the gas-phase dissociation SeH(CF3) → SeH + CF3 by B2GP-PLYP-D3(BJ)//ωB97X-D3(BJ) (remark: not checked against measurements) => BDE at 0 K 2.62 eV
Si(OH)$_{3}$-OSi(OH)$_{3}$ + NH$_{4}$⁺/F⁻ (aqueous Si–O cleavage, SiO$_{2}$ cluster model), 3 further explicit waters, etchant at 1 mol/L, its parts already together, associative path by ωB97M-V/SMD//B3LYP-D4 (remark: this method missed its lab check) => G$_{rel}$ of the reactant complex (RC) at 25 °C, with the infinitely separated reactants set to zero 1.2 kJ/mol, relative Gibbs energy of TS1 (Si-F formation, 25 °C, separated reactants taken as zero) 26.8 kJ/mol, ΔG of the adduct intermediate with respect to the separate reactants at 25 °C 9.8 kJ/mol, Gibbs free energy of TS2 (Si–O bond cleavage) relative to the separated reactants at 25 °C 46.9 kJ/mol, Gibbs free energy change from the separated reactants to the product complex at 25 °C 23.6 kJ/mol